[r2SCAN meta-GGA] TiSi (#62), Mn solute, rich limits set by the pure elements or spontaneous vacancies, ignoring other compounds (remark: this method missed its lab check): equilibrium activation energy of diffusion by Ti vacancies, from its most stable site (Ti-rich) = 7.62 eV, equilibrium activation energy of diffusion by Ti vacancies, from its most stable site (Si-rich) = 4.75 eV
[optB86b-vdW on r²SCAN geometries] TiN (#225), K solute, rich limits set by the pure elements or spontaneous vacancies, ignoring other compounds (remark: the same calculation in r2SCAN missed its lab check): equilibrium activation energy of diffusion by Ti vacancies, from its most stable site (Ti-rich) = 6.12 eV, equilibrium activation energy of diffusion by Ti vacancies, from its most stable site (N-rich) = 3.60 eV
[r2SCAN meta-GGA] TiB2 (P6/mmm), dissolved Ge, rich limits set by the pure elements or spontaneous vacancies, ignoring other compounds (remark: this method missed its lab check; may not be converged with the cell's size; this route is in doubt): equilibrium activation energy of diffusion by Ti vacancies, from its most stable site (Ti-rich) = 13.95 eV, equilibrium activation energy of diffusion by Ti vacancies, from its most stable site (B-rich) = 5.82 eV